Simulation summary

| crystal | case | method | remark | film-to-electrode O transfer energy ΔE [eV] |
|---|---|---|---|---|
| zero-bias MIM junction of FE HfO2(001) (Pca2_1) with W(110) on both sides | 8 cation planes thick, bcc W strained to fit the film, abrupt single-domain model, polarization counted from cubic fluorite, polarized from bottom to top, with one O moved from the film's outermost layer into the electrode at the bottom interface, one per 79 Å², neutral cell | LDA on r2SCAN+rVV10 geometries | the same calculation in r2SCAN+rVV10 missed its lab check | 3.04 |